Calculated properties

With DFT (PBE), we obtain for ZnS (#156) (remark: doubtful: it includes the strain energy of another functional's geometry) a formation energy of -0.81 eV per atom. Experiment gives ZnS (cubic, F-43m) a formation enthalpy of -205.2 kJ/mol (298 K).

Calculations on TiSi3O8 (#65) (-2.4% biaxial strain in the (100) plane) with PET-OMAD-S (machine-learned potential) yield a volume of 8.2 Å³ per atom.

Calculations on a nanosheet of Mo2ZrSe6 (on the lattice of Hf2ZrSe6) with DFT (PBE) yield a computed band gap of 0.00 eV.

With rev-vdW-DF2, we obtain for Ge2Au2Te5 (#164) (remark: doubtful) a density of states within about 0.2 eV of the Fermi level of 0.406 states/eV per atom.

Calculations on ordered SrTe0.75Se0.25 (#221) with SevenNet-0 (machine-learned potential) yield a volume of 36.4 Å³ per atom.

With B3LYP, we obtain for BaCaHf2O6 (P4/mmm) (on the lattice of SrCaHf2O6) a computed smallest direct gap of 5.661 eV.

With DFT (PBE), we obtain for Co2OTe (#156) (remark: doubtful: it includes the strain energy of another functional's geometry) a formation energy of -0.19 eV per atom.

Calculations on ZrMoN2 (#123) with DFT (PBEsol) yield a density of states within about 0.2 eV of the Fermi level of 0.629 states/eV per atom and a mean Fermi velocity of 5.071 10⁵ m/s.

With PBE+D3(BJ), we obtain for ordered ZrSe0.5Te1.5 (#156) a volume of 27.3 Å³ per atom.

Calculations on InGaO3 (#8) (+1% uniaxial strain along [001]) with DFT (PBEsol) yield an energy relative to the unstrained cell of 0.476 meV/atom and a uniaxial stress, positive in tension of 1.331 GPa.

Calculations on ordered Al0.75In0.25P (#38) (Imm2 order) with GFN1-xTB (tight binding) yield a volume of 22.7 Å³ per atom.

With AM05, we obtain for LaLuSc2O6 (P-3m1) a hole mass (harmonic mean over directions) of 2.124 m_e.

Calculations on TiSnS3Se (#156) with MACE-MPA-0+D3(BJ) (machine-learned potential) yield a lowest optical phonon at the zone centre (negative if imaginary) of 29.12 cm⁻¹.

Calculations on VSnSe4 (#10) (+2.4% uniaxial strain along [001]) with PBE+D3(BJ) yield a lattice constant a of 5.635 Å, a lattice constant b of 3.529 Å, a lattice constant c of 6.806 Å, a density of 5.963 g/cm³, a mean distance to the nearest neighbour of 2.541 Å and a shortest distance from V to its first shell of neighbours of 2.488 Å.

With hybrid DFT (HSE06), we obtain for BaZrS3 (#62) (on the lattice of BaZrSe3) a computed band gap of 1.83 eV. As measured, unstrained BaZrS3 (perovskite, Pnma) has a band gap of 1.73 eV (direct, UV-Vis and photoluminescence).

With DFT (PBEsol), we obtain for Sc2RuAlO6 (#123) a formation energy of -2.22 eV per atom.

Calculations on ordered In0.5Ga0.5Se (#123) with DFT (PBEsol) (remark: without LO-TO splitting) yield a highest zone-center phonon of 166 cm⁻¹.

With SevenNet-l3i5+D3(BJ) (machine-learned potential), we obtain for Ta2O5 (I4/mmm) a formation energy of -2.65 eV per atom. In experiments on Ta2O5 (phase not stated), the formation enthalpy is -2091.6 kJ/mol (298 K).

Calculations on WCrFe4 (#164) with DFT (PBE) yield a formation energy of 0.08 eV per atom.

Calculations on simple cubic Se (#221) (at 4.5 GPa) with SevenNet-0 (machine-learned potential) yield a shear modulus (Hill average) of 7.39 GPa, a Young's modulus (Hill average) of 21.66 GPa, an enthalpy relative to the C2/m structure of 15.18 meV/atom and a Poisson's ratio (Hill average) of 0.465. As measured, Se (amorphous) at ambient pressure has a Young's modulus of 10.3 GPa (293 K) and a Poisson's ratio of 0.33. As measured, Se (gray, P3121) at ambient pressure has a shear modulus of 6.46 GPa.

Calculations on Al4P2AsSb (#38) with PET-OMat-S (machine-learned potential) (remark: without LO-TO splitting) yield a highest zone-center phonon of 400 cm⁻¹.

With MACE-MPA-0 (machine-learned potential), we obtain for α-quartz-type AlPO4 (-2.4% biaxial strain in the (11-20) plane, other dimensions held) an energy relative to the unstrained cell of 3.632 meV/atom and a mean in-plane stress, positive in tension of -1.802 GPa.

With DFT (PBE), we obtain for Ga2AlAs2Bi (#119) (remark: doubtful) an elastic constant C44 of 36.58 GPa, a Poisson's ratio (Hill average) of 0.264, a longitudinal speed of sound in a polycrystal of 4.074 km/s, a transverse speed of sound in a polycrystal of 2.306 km/s and an elastic Debye temperature of 255.7 K.

With PBE+D3(BJ), we obtain for PbSnO2 (#129) a lowest optical phonon at the zone centre (negative if imaginary) of 38.57 cm⁻¹.